Calculated properties

A top In atom (originally bonded to 6 F) carrying 1 CF3COO (the surface has 1 F fewer) on InF3(01-12) (1.17 nm² cell) was studied in r2SCAN+rVV10, where its q_Bader(In) equals 2.22 e, its overall QTAIM (Bader) charge of the ligands equals -0.68 e, its outward displacement Δz of the indium atom equals 0.04 angstrom, its minimum In-surface bond length equals 2.06 angstrom and its N_b(In–surface), remaining equals 5.